| Compound | Symmetry | Case | Method | Remark | Energy of substitution [eV] |
|---|---|---|---|---|---|
| L12 TiAl3 | Pm-3m | Hf substituting for Ti, 1 in 8 | r2SCAN+D3(BJ)-ATM | - | 0.08 |
| Tl4Br3At | Cmmm | In substituting for Tl (next to 2 At and 4 Br), 1 in 16 | r2SCAN+rVV10 | doubtful: it includes the strain energy of another functional's geometry | 0.49 |
| Ca2Ni4AlSi3 | C222 | antimony at the silicon position (4-fold site), substitution level 1/9 | LDA | doubtful: it includes the strain energy of another functional's geometry | 0.65 |
| CZTS | Pmn21 | selenium at the sulfur position (site 1 of 3), substitution level 1/16 | LDA | doubtful: it includes the strain energy of another functional's geometry | 0.51 |
| La2Au7Al3 | P2/m | Si substituting for Al (next to 2 Al and 6 Au), 1 in 6 | vdW-DF-C09 | doubtful: it includes the strain energy of another functional's geometry | 0.58 |
| Hf3TiAl8 | R3m | Sc substituting for Ti, 1 in 4 | PBEsol | - | -0.46 |
| Al8PAs6Sb | Pmm2 | selenium at the antimony position, substitution level 1/4 | PET-OMat-S (machine-learned potential) | - | -1.21 |
| Mo3S3I | R-3 | selenium at the iodine position, substitution level 1/4 | r2SCAN-L | doubtful: it includes the strain energy of another functional's geometry | 0.15 |
| Y2Sc6O | Fm-3m | titanium at the yttrium position, substitution level 1/8 | r2SCAN+D3(BJ) | - | 0.18 |
| MgRhSb | F-43m | calcium at the magnesium position, substitution level 1/8 | optB88-vdW | doubtful: it includes the strain energy of another functional's geometry | -0.82 |
| CsRbAuP | Amm2 | germanium at the phosphorus position (6-fold site), substitution level 1/8 | PBEsol | - | 1.28 |
| Ta2RuCo5 | Cmmm | W substituting for Ta, 1 in 8 | OFR2 | doubtful: it includes the strain energy of another functional's geometry | 0.59 |
| rock-salt GaTe | Fm-3m | Fe substituting for Ga, 1 in 27 | PBEsol | doubtful | -0.06 |
| TiVFeCo | F-43m | niobium at the titanium position, substitution level 1/8 | r2SCAN+rVV10 | doubtful | 0.73 |
| cesium lead bromide | Cmcm | sulfur at the bromine position (4-fold site), substitution level 1/18 | r2SCAN-L | doubtful: it includes the strain energy of another functional's geometry | 2.45 |
| Hf4ZnInC2 | P-6m2 | cadmium at the indium position, substitution level 1/4 | PBEsol | - | 0.71 |
| HfTi2SiC4 | P3m1 | zirconium at the titanium position (site 1 of 2), substitution level 1/8 | LAK | doubtful: it includes the strain energy of another functional's geometry | 0.12 |
| MoAl5 | P6322 | copper at the molybdenum position, substitution level 1/8 | LDA | doubtful: it includes the strain energy of another functional's geometry | 2.05 |
| Sr4OCl6 | P63mc | Pb substituting for Sr (10-fold site), 1 in 16 | r2SCAN+rVV10 | - | 4.17 |
| Heusler TiCo2Al | Fm-3m | yttrium at the titanium position, substitution level 1/8 | r²SCAN | - | 2.20 |
| MgScGa | P31m | Si substituting for Ga (next to 6 Mg and 3 Sc), 1 in 9 | PBEsol | - | 0.10 |
| Cd7ZnS5Se3 | P3m1 | iodine at the selenium position (site 1 of 3), substitution level 1/9 | HSE06 | doubtful: it includes the strain energy of another functional's geometry | 1.55 |
| Cs2Cu2ZrTe4 | C222 | Sc substituting for Zr, 1 in 4 | r²SCAN | - | 0.29 |
| TiCoSi | P-62m | iron at the cobalt position, substitution level 1/9 | r2SCAN+rVV10 | - | 0.51 |